Computed values

GGA-PBEsol gives tetragonal Pd4Cu2InGa (space group I4/mmm) a V/N of 14.3 Å³/atom.
MACE-MPA-0 (machine-learned potential) predicts that GaBiSe2 (space group R-3m) (remark: without LO-TO splitting) has a maximum zone-center phonon frequency (no LO-TO splitting) of 136 cm^-1.
MACE-MPA-0 (machine-learned potential) predicts that orthorhombic NiIn2O4 (space group Imma) has an incompressibility of 144 GPa.
HSE12 gives orthorhombic Ru2Co3Ag3 (space group Pmm2) a calculated E_gap of 0.00 eV.
GGA-PBEsol gives rhombohedral Cd5Zn3Se6Te2 (space group R3m) a V/N of 27.3 Å³/atom.
GGA-PBEsol predicts that rhombohedral ordered In0.25Ga0.75Ni (space group R-3m) (+4.5% uniaxial strain along [11-20]) has a DOS within ~0.2 eV of E_F of 0.435 states/eV per atom, a strain energy of 8.805 meV atom⁻¹ and a uniaxial tensile stress (negative in compression) of 5.215 GPa.
vdW-DF2 gives alpha-stannous selenide (+2.25% shear strain between [010] and [001]) a directionally averaged hole effective mass (harmonic mean) of 0.350 m0. Experimentally, unstrained SnSe (orthorhombic, distorted NaCl, Pnma) has a hole mass of 0.15 m_e.
GGA-PBEsol gives tetragonal NbZn2Sn (space group P4/mmm) a DOS within ~0.2 eV of E_F of 0.617 states/eV per atom, a mean Fermi speed of 4.798 10⁵ m/s, a Voigt–Reuss–Hill shear modulus of 48.11 GPa, a polycrystalline Young's modulus (Hill) of 128.0 GPa, a stiffness matrix element C11 of 165.9 GPa and a stiffness matrix element C12 of 133.5 GPa.
GGA-PBEsol predicts that trigonal Co2AlGa2 (space group P-3m1) (remark: without LO-TO splitting) has a maximum zone-center phonon frequency (no LO-TO splitting) of 380 cm^-1.
r²SCAN predicts that orthorhombic dicobalt carbide (space group Pnnm) (+0.8% uniaxial strain along [001]) has a DOS within ~0.2 eV of E_F of 0.893 states/eV per atom, a strain energy of 0.593 meV atom⁻¹ and a uniaxial tensile stress (negative in compression) of 2.613 GPa.
SCAN predicts that hexagonal CaZnSSe (space group P63mc) has an effective mass of electrons of 0.18 m0.
AM05 predicts that orthorhombic TiPtO4 (space group Imm2) (remark: doubtful: it includes the strain energy of another functional's geometry) has an energy relative to the P2/m ordering of 11.03 meV atom⁻¹.
GGA-PBEsol gives rhombohedral ordered Mg0.375Hg0.625S (space group R3m) (remark: doubtful: the gap is so narrow that the bands may be inverted) an effective mass of electrons of 0.05 m0.
rev-vdW-DF2 gives rhombohedral calcium monotelluride (space group R-3m) (remark: doubtful: the cell is unstable against strain in DFT) a stiffness matrix element C11 of 39.85 GPa, a stiffness matrix element C12 of 36.05 GPa, a stiffness matrix element C13 of 1.06 GPa, a stiffness matrix element C33 of 11.06 GPa and a stiffness matrix element C44 of -3.03 GPa.
SevenNet-l3i5 (machine-learned potential) gives tetragonal Ba2TaSnO6 (space group P4/mmm) (remark: without LO-TO splitting) a maximum zone-center phonon frequency (no LO-TO splitting) of 520 cm^-1.
r²SCAN gives cubic LiHfIrSn (space group F-43m) an incompressibility of 156 GPa.